Compound & Space group & Functional & Magnetic moment [μ_B/atom] \\
\hline
ZrGe & Pnma & r2SCAN meta-GGA & 0.00 \\